Calculated properties

CoSn4 in I41/acd, (001) surface, 5.8 Å film by r2SCAN -> E_surf 0.6 J/m2
CdCu2SiS4 (100) in No. 121, slab thickness = 8.1 Å by HSE06 -> E_surf 0.9 J/m2
AlAg (001) in No. 227, slab thickness = 6.0 Å by MS-PBEl (remark: doubtful: it includes the strain energy of another functional's geometry) -> E_surf 1.1 J/m2
Zn4MgS4Te (11-20) in No. 160, slab thickness = 5.9 Å by r2SCAN+rVV10+SOC (remark: doubtful: it includes the strain energy of another functional's geometry) -> E_surf 0.6 J/m2
NaCl-type NpAs (001), slab thickness = 8.6 Å by PBEsol -> E_surf 1.1 J/m2
GaAgSc (11-20) in No. 194, slab thickness = 4.4 Å by r2SCAN -> E_surf 1.3 J/m2
ScPd7As2 in I4/mmm, (100) surface, 6.0 Å film by HISS (remark: doubtful: it includes the strain energy of another functional's geometry) -> E_surf 1.2 J/m2
YSi2 (10-11) in No. 191, slab thickness = 15.7 Å by PET-MAD-S 1.6 (machine-learned potential) -> E_surf 0.7 J/m2
VAlO4 (001) in No. 12, slab thickness = 6.0 Å by PBEsol -> E_surf 0.6 J/m2
PdLa2As (001) in No. 63, slab thickness = 6.5 Å by HSE06 (remark: doubtful: it includes the strain energy of another functional's geometry) -> E_surf 1.1 J/m2
Ni5Pd2Fe (100) in No. 139, slab thickness = 5.5 Å by HSE06 (remark: doubtful: it includes the strain energy of another functional's geometry) -> E_surf 1.6 J/m2
ordered ZnS0.75Te0.25 (11-20) in No. 160, slab thickness = 3.9 Å by r2SCAN+D3(BJ)-ATM -> E_surf 0.4 J/m2